At the PBEsol level, HoMn2Si2 in I4/mmm shows a lattice parameter a of 3.846 Å, a cell length c of 10.14 Å, a volumetric mass density of 7.327 g/cc, an average distance from each atom to its closest neighbor of 2.461 Å and a minimum nearest-neighbour distance of 2.332 Å. Experimentally, HoMn2Si2 (I4/mmm) has a = 3.909, c = 10.424 Å (ThCr2Si2 type, powder, X-ray diffraction).
According to PBEsol, Li2TeF6 in P312 has a lattice parameter a of 5.256 Å, a cell length c of 4.538 Å, a volumetric mass density of 3.908 g/cc, an average distance from each atom to its closest neighbor of 2.056 Å and a mean bond length at the Li site for 6-fold coordination of 2.080 Å.
At the r2SCAN level, Al3Ga3Y2 in R-3m shows a lattice parameter a of 6.192 Å, a cell length c of 27.89 Å, a volumetric mass density of 5.035 g/cc, an average distance from each atom to its closest neighbor of 2.812 Å and a minimum nearest-neighbour distance of 2.682 Å.
According to r2SCAN, Au4Sn2Bi3 in C2/m has a lattice parameter a of 13.21 Å, a b-axis length of 4.235 Å, a cell length c of 8.863 Å, a volumetric mass density of 12.13 g/cc, an average distance from each atom to its closest neighbor of 2.829 Å and a conventional-cell β of 114.2 degrees.
According to r2SCAN+rVV10, Fe substituting for Mo (site 1 of 3) in Mo3VS3Se5 in P3m1 (1 in 9) has a lattice parameter a of 3.262 Å, a cell length c of 25.30 Å, a mean dopant-site bond length (CN = 6) of 2.396 Å and a relative change in volume per atom of -0.557 %.
According to r2SCAN+D3(BJ), 2H-TaS2 in P63/mmc has a lattice parameter a of 3.321 Å, a cell length c of 12.29 Å, a volumetric mass density of 6.934 g/cc, an average distance from each atom to its closest neighbor of 2.467 Å and an average spacing between adjacent layers of 6.142 Å. Experiment gives it a = 3.31, c = 12.07 Å (2H) and a density of 6.86 g/cm³ (hexagonal).
At the r2SCAN level, the point defect N_O in pyrite-type IrO2 (1 in every 16 substituted) shows a lattice parameter a of 4.879 Å, a mean dopant-site bond length (CN = 3) of 1.940 Å and a relative change in volume per atom of -0.112 %.
At the r2SCAN level, Pb substituting for Sb (4-fold site) in Ba2Cu4AsSb3 in C222 (1 in 9) shows a lattice parameter a of 6.563 Å, a b-axis length of 6.553 Å, a cell length c of 10.64 Å, a mean dopant-site bond length (CN = 4) of 2.720 Å and a relative change in volume per atom of 0.568 %.